Computed values

[r2SCAN+rVV10] N atom adsorbed on the amorphous InGaZnO4 surface at 6.9 OH/nm², coverage 0.86 per nm² (remark: one small patch, and a learned potential made the glass; the surface is metastable, as it has a lower form; a bond of the surface opens): d_min(N_ads-Ga_surf) = 1.98 angstrom, d_min(N_ads-Zn_surf) = 1.91 angstrom, d_min(N_ads-O_surf) = 1.36 angstrom
[hybrid DFT (HSE06)] α-quartz silicon(IV) oxide [#154], Ir_i, net spin 0 μB at charge -1 and 1 μB at charge -2, in a metastable form at charge -1 (remark: such values missed their lab check): photoluminescence linewidth at 0 K for recombination of a valence-band hole with the defect in charge state -2 = 0.57 eV